Within PBEsol, Zr2MoGe2Si4 (space group C2, monoclinic) (at 6 GPa) is found to have a R at 589 nm of 49.30 %, an optical extinction coefficient at a wavelength of 589 nm of 2.285, a n at 193 nm of 1.641 and an optical extinction coefficient at a wavelength of 193 nm of 3.320.

Bi2S2Te (space group I4/mmm) was studied in SCAN+rVV10, where its R at 589 nm equals 57.29 %, its n at 589 nm equals 4.992, its optical extinction coefficient at a wavelength of 589 nm equals 3.293, its n at 193 nm equals 1.166 and its optical extinction coefficient at a wavelength of 193 nm equals 1.752.

Within HLE17, In3GaP3Sb (space group Cm, monoclinic) is found to have a R at 589 nm of 35.92 %, a n at 589 nm of 3.841, an optical extinction coefficient at a wavelength of 589 nm of 0.736, a n at 193 nm of 1.305 and an optical extinction coefficient at a wavelength of 193 nm of 2.376.

Within r2SCAN, InGaAl8As4Bi6 (space group Pm, monoclinic) (on the lattice of InGaAl8As4Sb6) is found to have a R at 589 nm of 38.29 %, a n at 589 nm of 4.125, an optical extinction coefficient at a wavelength of 589 nm of 0.687, a n at 193 nm of 1.038 and an optical extinction coefficient at a wavelength of 193 nm of 2.423.